DFT results

compound & symmetry & system & theory & remark & me* [mₑ] \\
\hline
InAl3P2As2 & P3m1 & at the lattice parameters of GaAl3P2As2 & optB88-vdW & - & 0.34 \\
CsNaH2 & R-3m & - & PBE+SOC & - & 0.47 \\
Ge3SiO8 & P2 & +0.5% biaxial strain in the (001) plane & r²SCAN & - & 0.29 \\
thortveitite-type indium pyrosilicate & - & - & GGA-PBE & - & 0.35 \\
HfTi3O8 & Cmmm & (010)-plane biaxial strain: -1.5% & GFN1-xTB (tight binding) & doubtful & 1.35 \\
2H-aluminium phosphide & - & (11-20)-plane biaxial strain: -2.4% & r²SCAN & - & 0.33 \\
lutetium orthotantalate (LuTaO4) & I-4m2 & - & GGA-PBEsol & doubtful & 0.48 \\
In4SeS3 & P1 & +1.5% biaxial strain in the (001) plane & PBE+D3(BJ) & - & 0.27 \\